Simulation summary

| crystal | system | theory | remark | result |
|---|---|---|---|---|
| the reaction H2* → 2 H* on Al-terminated Al3Ta(110) precovered with 10.0 C per nm² | 1.4 nm² cell | harmonic transition-state theory on optB88-vdW//rev-vdW-DF2 | the same calculation in rev-vdW-DF2 missed its lab check on clean surfaces' barriers; the surface itself rearranges; the layer rearranges into a lower form than its reference; counts from the reactant's rearranged layer; may include a further rebuilding of the surface; the products may have a lower form, or attract; a lower path may have been missed | log10 of the reverse rate constant in s⁻¹ at 300 °C, per site at unit coverages 3.4 |
| the reaction H2* → 2 H* on Ir(211) precovered with 2.2 acac per nm² | 1.82 nm² cell, acac: acetylacetonate | harmonic transition-state theory on r²SCAN+rVV10//rev-vdW-DF2 | the same calculation in rev-vdW-DF2 missed its lab check on clean surfaces' barriers; the saddle is mainly another motion than the bond's breaking | log10 of the reverse rate constant in s⁻¹ at 300 °C, per site at unit coverages 2.6; log10 of the reactive sticking coefficient at 300 °C, neglecting site blocking by the layer -1.6 |
| Ti(CH3CH(CH2)O)* → Ti* + CH3CH(CH2)O* on Ti5Si3(0001) (mixed Si/Ti termination) | - | harmonic transition-state theory on r²SCAN+rVV10//rev-vdW-DF2 | the same calculation in rev-vdW-DF2 missed its lab check on barriers; run without spin, with rev-vdW-DF2's change with spin added; the program warned about an electronic state; the barrier may be too low, as DFT didn't follow the whole path | log10 of the reverse rate constant in s⁻¹ at 300 °C, per site at unit coverages 4.3 |
| the reaction PtO(Cp)* → Pt(Cp)* + O* on Pt(111) | - | harmonic transition-state theory on RPBE//rev-vdW-DF2 | - | log10 of the reverse rate constant in s⁻¹ at 300 °C, per site at unit coverages 1.6 |